Calculations on C on Si's site next to P on Si's site in 4H-SiC (P63mc) (4H polytype, charge 0, spin 1/2, on the quasi-cubic site of Si and the quasi-cubic site of Si, about C1 symmetry, nucleus: Si with 4 C at 1.88 to 1.89 Å, 2.67 Å from the atom with the most spin) with r²SCAN on HSE06 geometries (remark: this charge is never the stable one; the isotropic part lacks core polarization) yield a ²⁹Si isotropic hyperfine coupling constant of -68.9 MHz and a b(²⁹Si) (A∥ = a + 2b) of -3.47 MHz.